{"compound": "CuZn₂Ga₈", "space_group": "C2/m", "method": "DFT-r2SCAN", "average QTAIM atomic volume of Cu [Å^3]": 13.9, "average QTAIM atomic volume of Zn [Å^3]": 15.6, "average QTAIM atomic volume of Ga [Å^3]": 18.5}
{"compound": "Rb₃MgHg₂F₉", "space_group": "P-3m1", "method": "DFT-r2SCAN", "average QTAIM atomic volume of Rb [Å^3]": 24.9, "average QTAIM atomic volume of Mg [Å^3]": 4.5, "average QTAIM atomic volume of Hg [Å^3]": 17.2, "average QTAIM atomic volume of F [Å^3]": 15.0}
{"compound": "CrCo₄Al₅", "space_group": "P4/mmm", "method": "DFT-r2SCAN", "average QTAIM atomic volume of Cr [Å^3]": 15.3, "average QTAIM atomic volume of Co [Å^3]": 18.3, "average QTAIM atomic volume of Al [Å^3]": 6.4}
{"compound": "C8H16CuF6N4O4V", "space_group": "P2/c", "method": "r2SCAN+rVV10", "average QTAIM atomic volume of N [Å^3]": 11.6, "average QTAIM atomic volume of H [Å^3]": 3.5, "average QTAIM atomic volume of Cu [Å^3]": 9.6, "average QTAIM atomic volume of V [Å^3]": 6.4, "average QTAIM atomic volume of C [Å^3]": 9.3, "average QTAIM atomic volume of O [Å^3]": 21.2}
{"compound": "CaMg₄Cu", "space_group": "Pmma", "method": "DFT-r2SCAN", "average QTAIM atomic volume of Ca [Å^3]": 17.3, "average QTAIM atomic volume of Mg [Å^3]": 17.5, "average QTAIM atomic volume of Cu [Å^3]": 51.6}
{"compound": "CaLa₄Al₂", "space_group": "R-3m", "method": "DFT-r2SCAN", "average QTAIM atomic volume of Ca [Å^3]": 16.6, "average QTAIM atomic volume of La [Å^3]": 31.6, "average QTAIM atomic volume of Al [Å^3]": 39.7}
{"compound": "C38H30S2", "space_group": "P-1", "method": "r2SCAN+rVV10", "average QTAIM atomic volume of C [Å^3]": 10.3, "average QTAIM atomic volume of H [Å^3]": 7.1, "average QTAIM atomic volume of S [Å^3]": 27.2}
{"compound": "NbVAl₆", "space_group": "P4/mmm", "method": "DFT-r2SCAN", "average QTAIM atomic volume of Nb [Å^3]": 20.8, "average QTAIM atomic volume of V [Å^3]": 14.9, "average QTAIM atomic volume of Al [Å^3]": 14.2}